formula; symmetry; system; method; remark; result
α-cristobalite SiO2(101) with 4.9 single silanols per nm²; -; "reaction O-SnCl3* + H2O → O-SnCl2(OH)* + HCl (co-reactant's ligand exchange; following O-H* + SnCl4 → O-SnCl3* + HCl; the grafted Sn is bonded to one O of the surface), 1.63 nm² cell"; rev-vdW-DF2//r2SCAN+rVV10; not checked against measurements; "reactant adsorption energy (negative if bound) -0.97 eV; ΔE from infinitely separated reactants to infinitely separated products 0.33 eV; relative energy of the adsorbed product state before desorption (separated reactants = 0) -0.14 eV; desorption energy E_des of the gaseous product 0.47 eV"
H-covered Si(001)-2×1; -; "band of the Si-H stretch of SiH2 bonded to two Si (the lower in wavenumber of 2 such; one mode per cell) at the reacting site before the step H* + H* → H2(g) (with one atom from each of two neighbouring top atoms that aren't dimerised (SiH-H and GeH-H); each site atom also has an outer H), 2.4 nm² cell"; r2SCAN+rVV10; not checked against measurements; infrared band strength per cell for out-of-plane polarisation 4.3 km/mol
amorphous In-Ga-Zn oxide (In:Ga:Zn = 1:3:2); -; O atom (bonded to 3 Ga and 1 Zn at 1.90 to 2.15 Å), defect-free, quenched sample 8; r2SCAN; "such values missed their lab check; a learned potential made the glass"; "electric quadrupole coupling constant C_Q of the O-17 nucleus 2.85 MHz; asymmetry parameter of the nuclear quadrupole interaction 0.74"
N2H4 adsorbed on Ru(0001) precovered with 5.9 Cl per nm²; -; 1.02 nm² cell; rev-vdW-DF2; -; "adsorbate net charge from Bader charge analysis 0.27 e; work function shift upon adsorption -0.67 eV; maximum harmonic vibrational wavenumber of the adsorbate 3377 1/cm"
a-ZrO2 on a-SiO2; -; "Si atom (bonded to 3 O at 1.63 to 1.68 Å and 1 Si at 2.58 Å; 1.4 Å from the defect's centre; 2.0 Å into the amorphous SiO2 from the interface) at an O vacancy (charge 0; 3.1 Å into the amorphous SiO2 from the interface) in a stack"; PBEsol ΔSCF on HSE06 geometries; "atoms' shifts narrowly missed their lab check; one small model of the interface; the frozen core made Si's shifts 12% too large in test molecules"; "change in the same atom's Si 2p binding energy on introducing the defect -0.68 eV; initial-state Si 2p binding energy shift relative to the same atom in the defect-free structure -0.10 eV; final-state contribution to the Si 2p core-level shift relative to the same atom without the defect -0.58 eV"
SiHCl3 adsorbed on hydroxylated rutile SnO2(110), with 4.7 terminal OH and 4.7 bridging OH per nm²; -; molecularly adsorbed at 0.78 per nm²; rev-vdW-DF2//r2SCAN+rVV10; "not checked against measurements; depends on the slab's thickness"; adsorbate binding energy Eb (more negative = stronger binding) -0.38 eV
Ir; Fm-3m; cleavage through a sheet of interstitial H in the (100) plane, 27.08 H per nm² or 2 per primitive cell of the plane, neutral cell, cut between atomic planes 1.92 Å apart, with H on the relaxed surface after cleaving; r2SCAN; -; "q_Bader(H) -0.12 e; nearest H–Ir separation 1.784 angstrom; height of hydrogen relative to the outermost substrate atom 1.16 angstrom"
ordered Hf0.5Zr0.5O2; #7; Sb dopant on a Hf site (SbHf), polar orthorhombic phase, Hf and Zr in alternate (001) planes, charge 0, spin 1/2, about C1 symmetry, nucleus: Hf with 7 O at 2.06 to 2.26 Å, 3.69 Å from the atom with the most spin; PBEsol on HSE06 geometries; "this charge is never the stable one; the isotropic part lacks core polarization"; "isotropic hyperfine coupling constant of ¹⁷⁷Hf 4.51 MHz; ¹⁷⁷Hf anisotropic hyperfine parameter b (A∥ = a + 2b) 0.67 MHz"
gas-phase dissociative ionization e⁻ + VEt3(OH) → VEt2(OH) + C2H5⁺ + 2 e⁻; -; -; r2SCAN-D4//ωB97X-D3(BJ); not checked against measurements; Eth (thermochemical, 0 K) 10.34 eV
clean Al(111) surface; -; N atom (bonded to 3 Al of the surface) of reacted NO (split into N (on Al) and O (on Al)), coverage 0.91 × 10¹⁴ cm⁻²; r2SCAN on r2SCAN+rVV10 geometries; other products may be lower; "atoms-in-molecules (AIM) charge on N in the ground state -2.29 e; final-state Bader charge of N, including the core-hole charge -1.78 e; adsorbate Bader electron gain in the core-hole state (overstates charge transfer) 0.50"
Si–Si bond cleavage in Si(OH)3-Si(SiH3)(GeH3)2 (SiGe cluster model) by H2O in aqueous solution; -; neat H₂O, associative path, 3 added explicit H₂O; r2SCAN-D4/SMD//B3LYP-D4; "this method missed its lab check; the change with temperature is unreliable"; "log10 of the Eyring rate constant per bond (s⁻¹) in pure water at 80 °C 0.8; log10 of the Eyring rate constant per bond (s⁻¹) in pure water at 160 °C 1.2"
amorphous In-Ga-Zn oxide (In:Ga:Zn = 3:2:1); -; O atom (bonded to 2 In and 1 Ga at 1.93 to 2.18 Å), defect-free, quenched sample 3; HSE06 on r2SCAN geometries; "such values missed their lab check; a learned potential made the glass"; electric quadrupole coupling constant C_Q of the O-17 nucleus -3.63 MHz